| compound | case | functional | remark | result |
|---|---|---|---|---|
| Langmuir–Hinshelwood step MoO2Cl2* + Si(CH3)3* → MoO2Cl* + SiCl(CH3)3* on Mo(110) | - | rev-vdW-DF2 | this method puts whole depositions too far uphill | reaction energy for separately adsorbed reactants and products 1.25 eV |
| a stack of SiO2 on Si(110) | interface 2 | r2SCAN | one small model of the interface; the same calculation in HSE06 missed its lab check | valence band offset of silicon with amorphous SiO2, as VBM of silicon minus VBM of the amorphous SiO2 3.02 eV; CB offset for electrons in silicon at the barrier of amorphous SiO2, E_C(a-SiO2) − E_C(Si) 2.58 eV |
| α-quartz SiO2 | complex formed by fluorine in an interstitial position and a tin dopant on a silicon site, charge 0, spin 1/2, about C1 symmetry, nucleus: F with 1 Sn at 2.02 Å and 1 O at 2.06 Å, part of the defect, 2.06 Å from the atom with the most spin | HSE06 | HSE06, which gave the structure, may spread the hole too far; in a test radical the isotropic part was over 25% off the all-electron value | ¹⁹F principal hyperfine coupling constant (smallest in magnitude) -238 MHz; middle-magnitude ¹⁹F HFC tensor principal component -241 MHz; principal value of A(¹⁹F) with the largest magnitude 1315 MHz; A_FC^core(¹⁹F) -370 MHz |
| decomposition of chemisorbed or physisorbed TiH(NH2)Cl to surface-bound TiH(NH2) and Cl on N/Ti-terminated TiN(100) | - | harmonic transition-state theory on rev-vdW-DF2 | this method missed its lab check on barriers | log10 of the forward rate coefficient in s⁻¹ at 200 °C -0.7; log10 of the forward rate coefficient in s⁻¹ at 300 °C 1.7; log10 of the forward rate coefficient in s⁻¹ at 400 °C 3.3; log10 of the backward rate constant in site⁻¹ s⁻¹ at 300 °C and unit coverages 10.9 |